DFT results

r²SCAN+D3(BJ)-ATM gives TiTaS in P4/nmm a mean atomic volume of 16.6 Å³ per atom.
GGA-PBEsol gives Mg4Zn4S5Se3 in R3m a mean atomic volume of 22.0 Å³ per atom.
r2SCAN meta-GGA gives Al2Se2Te in I4_1md (at 2 GPa) a mean atomic volume of 27.0 Å³ per atom.
HSE06+D3(BJ) gives N in C2/c (at 8 GPa) a mean atomic volume of 12.8 Å³ per atom.